{"compound": "orthorhombic WMoSiN", "space_group": "#25", "method": "revPBE", "formation energy [eV atom⁻¹]": -0.10}
{"compound": "WMoTe4", "system": "two-dimensional crystal, +2.4% in-plane biaxial strain", "method": "HSE06@PBE", "computed direct band gap [eV]": 1.331}